Calculated properties

Within HSE06 + spin-orbit coupling, holes in ZrTi₂N₄ (zirconium titanium nitride) (space group Cmcm, no. 63) is found to have a thermoelectric power (TEP) at 900 K with doping of 1e+19 per cubic centimetre of -5 uV/K.
Within DD-RSH-CAM, S-site Cl in 1T-PtS₂ (remark: further charges may be stable) is found to have a donor level (+/0) above Ev of 0.59 eV and a donor level (+/0) below Ec of 0.49 eV.
V on Y's site in YVO4 (space group I41/amd) (in the growth that favours it most) was studied in r²SCAN with HSE06 band edges, where its defect formation energy at mid-gap equals 1.49 eV.
Within r²SCAN with HSE06 band edges, Gd on Nd's site in BaNdGaO4 (space group P212121) (in the growth that favours it most) (remark: further charges may be stable) is found to have a ΔEf(q = 0) with the Fermi energy at the VBM of 0.18 eV.
LaMnFeSi2 (space group I-4m2) was studied in r²SCAN + spin-orbit coupling, where its orbital moment per Mn atom for M ∥ [1 0 −0.34] equals 0.017 μB, its orbital moment per Fe atom for M ∥ [1 0 −0.34] equals 0.072 μB, its orbital moment μL of Mn for b-axis magnetisation equals 0.011 μB and its orbital moment μL of Fe for b-axis magnetisation equals 0.062 μB.
an amorphous SiO₂ gate dielectric on Si(100) was studied in r²SCAN with dielectric-dependent hybrid r²SCAN band edges (remark: a learned potential made the glass; doubtful; this method failed its lab check), where its IPE threshold equals 4.73 eV.
intermetallic TiNb₂Au (space group P4/mmm, no. 123) was studied in r²SCAN, where its electric field gradient Vzz at Au equals -4.93 ×10²¹ V/m², its ηQ(Au) equals 0.00, its Au quadrupolar coupling constant CQ (absolute value) equals 65.2 MHz and its max. NQR freq. (Au) equals 32.6 MHz.
Within r²SCAN, the 197Au Mössbauer spectrum of intermetallic Y₈Pd₂Au (space group C2/m, no. 12) is found to have a QS(Au) of 0.65 mm/s, an electric field gradient Vzz at Au of 5.35 ×10²¹ V/m² and a ηQ(Au) of 0.99.
Sr₂Pd₃AuGe₄ (strontium palladium gold germanide) (space group P-4m2, no. 115) was studied in r²SCAN, where its Au quadrupolar coupling constant CQ (absolute value) equals 96.2 MHz and its max. NQR freq. (Au) equals 48.1 MHz.
Within r²SCAN+rVV10, the 197Au Mössbauer spectrum of AgAu2SiTe4 (space group I-42m) is found to have a QS(Au) of -0.21 mm/s, an electric field gradient Vzz at Au of -1.98 ×10²¹ V/m² and a ηQ(Au) of 0.00.
ordered Ba₀.₅Sr₀.₅AgAs (space group P-3m1, no. 164) was studied in GW (G₀W₀@HSE06), where its theoretical smallest valence-to-conduction band separation at the same k-point equals 0.77 eV, its bandgap calculated with spin–orbit coupling (SOC) equals 0.72 eV and its theoretical minimum direct band gap with spin-orbit coupling equals 0.72 eV.
intermetallic PtCu₃Au (space group C2/c, no. 15) was studied in r²SCAN, where its electric field gradient Vzz at Pt equals -6.67 ×10²¹ V/m², its ηQ(Pt) equals 0.98, its electric field gradient Vzz at Au equals -13.4 ×10²¹ V/m², its ηQ(Au) equals 0.79, its Au quadrupolar coupling constant CQ (absolute value) equals 177 MHz and its max. NQR freq. (Au) equals 97.2 MHz.